Compound, Symmetry, Case, Theory, Remark, Result
CoPtO2 delafossite, -, "monocrystalline with (11-20) top facet, current flow along [1-100], zero surface specularity", r2SCAN + a Boltzmann size-effect model, not checked against measurements; its bulk resistivity comes from a calculation that missed its lab check, electrical resistivity at T = 295 K for a square cross-section interconnect line with 5 nm width 28.1 micro-ohm cm; electrical resistivity at T = 295 K for a square cross-section interconnect line with 10 nm width 15.1 micro-ohm cm; electrical resistivity at T = 295 K for a square cross-section interconnect line with 20 nm width 8.54 micro-ohm cm
amorphous Ga-Zn-O with Ga:Zn = 5:1, -, "Ga atom (with a share of the trapped electrons; neighbours O at 1.84, 1.84 and 1.87 Å; nearest metal Ga at 2.39 Å; 1.76 Å from the defect) at an O vacancy with one H 2.2 Å away (charge -1; as H on metal; the missing O was bonded to 2 Ga and 1 Zn; the metals nearest to the vacant site are Ga at 1.6 Å, Ga at 1.7 Å, Zn at 2.4 Å, Ga at 3.0 Å and Ga at 3.1 Å)", r2SCAN ΔSCF, "not checked against measurements; a learned potential made the glass; metals trap two of the electrons; without the cell's charged background, about 0.2 eV higher per unit of positive charge", "Ga 2p chemical shift in binding energy, referenced to the average of all Ga sites in the defect-free film -0.70 eV"
zinc-blende CdTe, F-43m, "Ti on Cd's site, net spin 1 μB at charge +1 and 2 μB at charge 0", r²SCAN, this method missed its lab check, trap level Et − Ev (+1/0) 0.67 eV; trap depth Ec − Et (+1/0) 0.50 eV
ZrSi2, Cmcm, "free-standing 0.83 nm diameter [100] nanowire, 12 atoms per repeat, as Zr4Si8", PBEsol on rescaled r2SCAN geometries, this method missed its lab check on elements' work functions; partly reconstructed from the ideal cut, work function 4.10 eV
wurtzite AlN, P63mc, "Au on Al's site, charge -1, spin 1/2, about C3v symmetry, nucleus: N with 4 Al at 1.88 to 1.91 Å, 4.78 Å from the atom with the most spin, mean of 3 alike", HSE06, -, ¹⁴N Fermi contact hyperfine constant 2.39 MHz; dipolar hyperfine coupling T of ¹⁴N (A∥ = A_iso + 2T) 0.81 MHz; e²Qq/h (¹⁴N) -0.14 MHz; asymmetry parameter of the electric-field-gradient (EFG) tensor 0.69; spin-up minus spin-down electron count in the atom's Voronoi cell 0.014 electrons; net s-electron spin within the atom's projector augmented-wave sphere 0.001 electrons
amorphous In-Zn-O with In:Zn = 1:2, -, "O atom (bonded to 4 Zn; 3.39 Å from the defect) at interstitial H (charge -1; as a hydroxyl; nearest metals Zn at 2.4 Å, Zn at 2.5 Å, Zn at 2.5 Å, Zn at 2.5 Å and In at 3.1 Å)", r²SCAN, "not checked against measurements; a learned potential made the glass; it may ionize in a larger cell; metals trap two of the electrons, and in HSE06 such forms are almost never as stable as charge +1; includes a lasting rearrangement of the glass; without the cell's charged background, about 0.2 eV higher per unit of positive charge; with the core hole its sign may differ", "O 1s binding energy shift in the initial-state approximation, relative to the O mean in the pristine film -0.01 eV; initial-state O 1s core-level binding energy shift relative to the same atom in the defect-free structure 0.02 eV"
Ni2Si, Pnma, "Ga on Ni's site, the lowest of the inequivalent sites, rich limits set by the pure elements or spontaneous vacancies, ignoring other compounds", RPBE on r2SCAN geometries, not checked against measurements, "solution energy of Ga under Ni-rich conditions, relative to bulk Ga 1.63 eV; solution energy of Ga under Si-rich conditions, relative to bulk Ga 0.86 eV"
TaSi2, P6222, "point defect Sb_Ta, rich limits from the elemental reference phases or the onset of spontaneous vacancy formation, neglecting secondary compound phases", r²SCAN, not checked against measurements, "solution energy of Sb under Ta-rich conditions, relative to bulk Sb 6.49 eV; solution energy of Sb under Si-rich conditions, relative to bulk Sb 5.11 eV"
"Sr and Zr co-doped wurtzite GaN (12.5% and 12.5% of cation sites, respectively)", -, "zero stress, single Ga36Sr6Zr6N48 SQS, lowest-energy unconstrained switching path found, 48 f.u. reversed", HSE06 on r2SCAN+rVV10 geometries, not checked against measurements, ferroelectric switching barrier 63.3 meV per formula unit
a-InGaZnO (In:Ga:Zn = 4:1:1), -, "O atom (bonded to 4 In; 3.26 Å from the defect) at an O vacancy (charge 0; the missing O was bonded to 3 In and 1 Zn; nearest metals In at 1.9 Å, In at 2.2 Å, Zn at 2.5 Å, In at 2.6 Å and Ga at 3.2 Å)", r²SCAN, such values missed their lab check; a learned potential made the glass, ¹⁷O quadrupole coupling constant (C_Q) 2.23 MHz; EFG tensor asymmetry 0.72
H interstitial near the Si(001) interface with HfO2, -, "7.9 Å inside the Si at interface 2, the lower (001) face against HfO2, bonds to 2 Si in the +1 charge state and to 1 Si in the -1 charge state", HSE06, one site in one model; a metastable level; its depth differs with its charge; this method missed its lab check, "thermodynamic transition level ε(0/-1) relative to the Si valence band maximum 0.73 eV; EC − Et (0/-1, Si) 0.40 eV; Et − Ev (0/-1), a-HfO2 3.50 eV; EC − Et (0/-1, a-HfO2) 2.05 eV"
low quartz (SiO2), -, "N_O-Li_i complex, N↑ − N↓ equivalent to 1 μB at q = -1 and 0 μB at q = -2, higher-lying local minimum at q = -1", HSE06, "one charge is never the lowest (negative U); the pair isn't bound at some charges; one vibration describes it poorly; such barriers missed their lab check, and real ones can be far lower", "classical barrier to electron trapping by the defect in charge state -1, from configuration-coordinate curves 1.63 eV"
dissociation of adsorbed MoF5 into adsorbed MoF4 and F on F-precovered Mo(110) (10.7 F atoms per nm²), -, supercell area of 1.12 nm², harmonic transition-state theory on r2SCAN+rVV10//rev-vdW-DF2, "the same calculation in rev-vdW-DF2 missed its lab check on clean surfaces' barriers; the layer has a lower arrangement that the search missed; the layer rearranges into a higher form than its reference, and a lower one may exist; may be too fast, as any rise to the separated fragments isn't counted", "log10 γ (reaction probability per gas-phase collision with the surface, no blocking by the layer, 300 °C) 0.0"
TiBr4* on Br-precovered Al-terminated γ-TiAl(110) (7.3 Br per nm²), -, supercell area of 1.37 nm², r2SCAN+rVV10//rev-vdW-DF2, the same calculation in rev-vdW-DF2 missed its lab check on clean surfaces; the surface itself rearranges; an adsorbed state may be short-lived; the layer has a lower arrangement that the search missed; may include a further rebuilding of the surface; the slab's lower magnetic state isn't used, energy of adsorption (negative = exothermic) -0.55 eV
"dissociation of adsorbed SiCl2 into adsorbed SiCl and Cl on the F-covered, Si-terminated Mo3Si(110) surface (14.8 F nm⁻²)", -, supercell area of 1.35 nm², harmonic transition-state theory on RPBE//rev-vdW-DF2, "the surface itself rearranges; the layer rearranges into a higher form than its reference, and a lower one may exist; the layer has a lower arrangement that the search missed; the barrier may be too high, as the path starts above the reactants' lowest state; counts from the reactant's rearranged layer; the top may be too high, as its layer is in a higher form than the reactant's; may include a further rebuilding of the surface; only an estimate, as no saddle converged", base-10 logarithm of the per-site reverse rate constant in s⁻¹ at 300 °C and unit coverages -0.4
reaction Ru(tmm)(CO)3* → Ru(CO)3* + tmm* on Al-terminated RuAl(100) precovered with 14.9 Al per nm², -, "1.61 nm² cell, tmm: trimethylenemethane", harmonic transition-state theory on RPBE//rev-vdW-DF2, "the surface itself rearranges; an adsorbed state may be short-lived; the barrier may be far too high, as the path may not begin at the reactant's lowest pose; the layer is metastable; the path may rise further; only an estimate, as no saddle converged; may be too fast, as any rise to the separated fragments isn't counted; the reactant is unbound in this method, so this means little", log10 k_fwd (s⁻¹) at 200 °C 5.7; log10 k_fwd (s⁻¹) at 300 °C 7.0; log10 k_fwd (s⁻¹) at 400 °C 8.0